[r²SCAN-D4//rev-vdW-DF2] bulk solid SbBr3, molecular crystal, space group Pnma (remark: the same calculation in rev-vdW-DF2 missed its lab check on differences between like compounds; melting and decomposition are ignored; the crystal's bond lengths may be wrong, to judge by measurements): common logarithm of the equilibrium vapor pressure in Pa at 25 °C = 3.1, common logarithm of the equilibrium vapor pressure in Pa at 75 °C = 4.7, common logarithm of the equilibrium vapor pressure in Pa at 125 °C = 5.8, temperature at which the vapour pressure of the solid reaches 1 Torr = 275 K
[rev-vdW-DF2] solid Pr(C5HMe4)3 (C5HMe4 has SMILES Cc1c(C)c(C)[cH-]c1C), molecular crystal, space group R-3, 2 formula units per primitive cell (remark: this method missed its lab check on differences between like compounds; melting and decomposition are ignored; this method overstates metal-organics' vapor pressures, on average over tenfold; this functional's sublimation energies depend on the pseudopotentials): common logarithm of the equilibrium vapor pressure in Pa at 25 °C = -8.8, common logarithm of the equilibrium vapor pressure in Pa at 200 °C = 0.8, common logarithm of the equilibrium vapor pressure in Pa at 250 °C = 2.4, common logarithm of the equilibrium vapor pressure in Pa at 300 °C = 3.6, temperature at which the vapour pressure of the solid reaches 1 Torr = 514 K
[PBE0-D4//rev-vdW-DF2] solid Sn(C5H8NS2)(Me)2Cl (C5H8NS2 has SMILES S=C([S-])N1CCCC1), molecular crystal, space group P-1, Z = 2 in the primitive cell (remark: the same calculation in rev-vdW-DF2 missed its lab check on differences between like compounds; melting and decomposition are ignored; this method overstates metal-organics' vapor pressures, on average over tenfold): common logarithm of the equilibrium vapor pressure in Pa at 25 °C = -2.5, common logarithm of the equilibrium vapor pressure in Pa at 100 °C = 1.4, common logarithm of the equilibrium vapor pressure in Pa at 150 °C = 3.3, common logarithm of the equilibrium vapor pressure in Pa at 200 °C = 4.7, temperature at which the vapour pressure of the solid reaches 1 Torr = 390 K
[r²SCAN-D4//rev-vdW-DF2] solid Zn2(C8H18NO)2(Et)2 (C8H18NO has SMILES CC(CC(C)(C)[O-])N(C)C), molecular solid, space group: P-1, formula units per primitive cell: 1 (remark: the same calculation in rev-vdW-DF2 missed its lab check on differences between like compounds; melting and decomposition are ignored; this method overstates metal-organics' vapor pressures, on average over tenfold): common logarithm of the equilibrium vapor pressure in Pa at 25 °C = -3.3, common logarithm of the equilibrium vapor pressure in Pa at 125 °C = 2.1, common logarithm of the equilibrium vapor pressure in Pa at 175 °C = 3.8, common logarithm of the equilibrium vapor pressure in Pa at 225 °C = 5.2, temperature at which the vapour pressure of the solid reaches 1 Torr = 399 K
[r²SCAN+rVV10//rev-vdW-DF2] solid Cu2(C14H25N2O)2 (C14H25N2O has SMILES COC(=NC1CCCCC1)[N-]C1CCCCC1), molecular crystal, space group P21/c, 2 formula units per primitive cell (remark: the same calculation in rev-vdW-DF2 missed its lab check on differences between like compounds; melting and decomposition are ignored; a very soft mode may overstate the entropy and pressure): common logarithm of the equilibrium vapor pressure in Pa at 25 °C = -15.8, common logarithm of the equilibrium vapor pressure in Pa at 225 °C = -0.5, common logarithm of the equilibrium vapor pressure in Pa at 275 °C = 1.5, common logarithm of the equilibrium vapor pressure in Pa at 325 °C = 3.2, temperature at which the vapour pressure of the solid reaches 1 Torr = 565 K
[r²SCAN-D4//rev-vdW-DF2] bulk solid SiI4, molecular crystal, space group Pa-3, 8 formula units per primitive cell (remark: the same calculation in rev-vdW-DF2 missed its lab check on differences between like compounds; melting and decomposition are ignored): common logarithm of the equilibrium vapor pressure in Pa at 25 °C = 3.1, common logarithm of the equilibrium vapor pressure in Pa at 50 °C = 3.9, common logarithm of the equilibrium vapor pressure in Pa at 100 °C = 5.2, common logarithm of the equilibrium vapor pressure in Pa at 150 °C = 6.2, temperature at which the vapour pressure of the solid reaches 1 Torr = 273 K
[PBE0-D4//rev-vdW-DF2] bulk solid Cr(CO)6, molecular solid, space group: Pnma, formula units per primitive cell: 4 (remark: the same calculation in rev-vdW-DF2 missed its lab check on differences between like compounds; melting and decomposition are ignored; this method overstates metal-organics' vapor pressures, on average over tenfold): common logarithm of the equilibrium vapor pressure in Pa at -50 °C = -1.4, common logarithm of the equilibrium vapor pressure in Pa at 0 °C = 1.7, common logarithm of the equilibrium vapor pressure in Pa at 25 °C = 2.8, common logarithm of the equilibrium vapor pressure in Pa at 50 °C = 3.7, temperature at which the vapour pressure of the solid reaches 1 Torr = 283 K
[r²SCAN+rVV10//rev-vdW-DF2] solid Zr(C5H4SiMe3)(C7H7) (C5H4SiMe3 has SMILES C[Si](C)(C)c1cc[cH-]c1, C7H7 has SMILES C1=CC=C[CH-]C=C1), molecular crystal, space group P21/c, Z = 4 in the primitive cell (remark: the same calculation in rev-vdW-DF2 missed its lab check on differences between like compounds; melting and decomposition are ignored): common logarithm of the equilibrium vapor pressure in Pa at 25 °C = -3.6, common logarithm of the equilibrium vapor pressure in Pa at 75 °C = -0.6, common logarithm of the equilibrium vapor pressure in Pa at 125 °C = 1.6, common logarithm of the equilibrium vapor pressure in Pa at 175 °C = 3.2, temperature at which the vapour pressure of the solid reaches 1 Torr = 414 K
[PBE0-D4//rev-vdW-DF2] solid C2H4Cl6Si2 (SMILES Cl[Si](Cl)(Cl)CC[Si](Cl)(Cl)Cl), molecular crystal, space group P21/c, 2 formula units per primitive cell (remark: the same calculation in rev-vdW-DF2 missed its lab check on differences between like compounds; melting and decomposition are ignored): common logarithm of the equilibrium vapor pressure in Pa at 0 °C = -0.4, common logarithm of the equilibrium vapor pressure in Pa at 25 °C = 1.0, common logarithm of the equilibrium vapor pressure in Pa at 50 °C = 2.1, common logarithm of the equilibrium vapor pressure in Pa at 100 °C = 3.9, temperature at which the vapour pressure of the solid reaches 1 Torr = 323 K
[r²SCAN-D4//rev-vdW-DF2] solid Al(hfac)3, hypothetical molecular crystal built by substitution into the Cr analogue's structure, P21/c, 4 f.u. per primitive cell (remark: the same calculation in rev-vdW-DF2 missed its lab check on differences between like compounds; melting and decomposition are ignored; this method overstates metal-organics' vapor pressures, on average over tenfold; a very soft mode may overstate the entropy and pressure): common logarithm of the equilibrium vapor pressure in Pa at -25 °C = -2.4, common logarithm of the equilibrium vapor pressure in Pa at 25 °C = 1.8, common logarithm of the equilibrium vapor pressure in Pa at 75 °C = 4.8, temperature at which the vapour pressure of the solid reaches 1 Torr = 303 K
[r²SCAN+rVV10//rev-vdW-DF2] solid In(hfac)(Me)2, molecular crystal, sp. gr. I41/a, Z_prim = 8, one ordered configuration of the disordered crystal (remark: the same calculation in rev-vdW-DF2 missed its lab check on differences between like compounds; melting and decomposition are ignored; the volume may be wrong, to judge by measurements; a free molecule has an imaginary mode): common logarithm of the equilibrium vapor pressure in Pa at -50 °C = -5.7, common logarithm of the equilibrium vapor pressure in Pa at 0 °C = -1.3, common logarithm of the equilibrium vapor pressure in Pa at 25 °C = 0.3, common logarithm of the equilibrium vapor pressure in Pa at 50 °C = 1.7, temperature at which the vapour pressure of the solid reaches 1 Torr = 333 K
[r²SCAN-D4//rev-vdW-DF2] solid Cd(Me)2, molecular crystal, space group P21/c, Z = 4 in the primitive cell (remark: the same calculation in rev-vdW-DF2 missed its lab check on differences between like compounds; melting and decomposition are ignored; this method overstates metal-organics' vapor pressures, on average over tenfold): common logarithm of the equilibrium vapor pressure in Pa at -100 °C = -3.8, common logarithm of the equilibrium vapor pressure in Pa at -50 °C = 0.1, common logarithm of the equilibrium vapor pressure in Pa at 0 °C = 2.4, common logarithm of the equilibrium vapor pressure in Pa at 25 °C = 3.3, temperature at which the vapour pressure of the solid reaches 1 Torr = 265 K